Calculated properties

## filled skutterudite Ru$_4$CeP$_{12}$
DFT-r2SCAN results
rigidity modulus: 119 GPa
Young's modulus of elasticity: 292 GPa

## Na$_2$Sr$_2$Ti$_4$VSi$_2$O$_{20}$P (space group C2)
DFT-r2SCAN results
rigidity modulus: 47 GPa
Young's modulus of elasticity: 122 GPa

## Mo2NiAl2B2 (space group Cmmm)
DFT-r2SCAN results
rigidity modulus: 132.4 GPa
Young's modulus of elasticity: 332 GPa

## CdHg$_2$PdLi$_4$ (space group R3m)
DFT-r2SCAN results
rigidity modulus: 10 GPa
Young's modulus of elasticity: 29 GPa

## tetrarooseveltite (BiAsO$_4$)
DFT-r2SCAN results
rigidity modulus: 43 GPa
Young's modulus of elasticity: 117 GPa

## ErB₂C₂ (space group P4/mbm, No. 127)
DFT-r2SCAN results
rigidity modulus: 135 GPa
Young's modulus of elasticity: 329 GPa

## OsMoBaP$_2$ (space group I$\bar{4}$m2)
DFT-r2SCAN results
rigidity modulus: 32 GPa
Young's modulus of elasticity: 85 GPa

## MoAlInO$_6$ (space group P321)
r2SCAN+U results
rigidity modulus: 84.1 GPa
Young's modulus of elasticity: 220 GPa

## MgHfZr (space group P4/nmm)
DFT-r2SCAN results
rigidity modulus: 38.2 GPa
Young's modulus of elasticity: 97.4 GPa

## Heusler FeCo$_2$Si
DFT-r2SCAN results
rigidity modulus: 124.2 GPa
Young's modulus of elasticity: 315 GPa

## LuLi$_3$As$_2$ (space group P$\bar{3}$m1)
DFT-r2SCAN results
rigidity modulus: 52.2 GPa
Young's modulus of elasticity: 121 GPa

## TiZr$_3$NaN$_5$ (space group C2/m)
DFT-r2SCAN results
rigidity modulus: 164.5 GPa
Young's modulus of elasticity: 399 GPa

## HfPbO$_3$ (space group R3c)
DFT-r2SCAN results
rigidity modulus: 66 GPa
Young's modulus of elasticity: 161 GPa

## DyRh₃B₂ (space group P6/mmm, No. 191)
DFT-r2SCAN results
rigidity modulus: 114 GPa
Young's modulus of elasticity: 294 GPa

## GaNiMg (space group Imma)
DFT-r2SCAN results
rigidity modulus: 69 GPa
Young's modulus of elasticity: 171 GPa

## ordered GaSn$_{0.5}$Si$_{0.5}$S$_3$ (space group P1)
r2SCAN+rVV10 results
rigidity modulus: 17 GPa
Young's modulus of elasticity: 43 GPa